Computed values

amorphous InGaZnO4 of low density (5.53 g/cm³), O atom (neighbours Ga at 1.83 Å (which has 4 O), Zn at 1.88 Å (4 O), Zn at 1.92 Å (3 O); 2.6 Å from the defect) at interstitial H (charge 0; as H on metal; nearest metals Zn at 1.7 Å, Zn at 1.8 Å, Ga at 3.1 Å, Zn at 3.4 Å and Ga at 3.6 Å); HSE06 on r2SCAN geometries (remark: a learned potential made the glass; the structure isn't a minimum in HSE06; this form is never the stable one in HSE06); one-third of the trace of the ¹⁷O hyperfine tensor: -23.1 MHz; smallest-magnitude principal component of the oxygen-17 hyperfine interaction: -8.6 MHz; ¹⁷O hyperfine principal value (intermediate in magnitude): -8.8 MHz; principal value of A(¹⁷O) with the largest magnitude: -51.8 MHz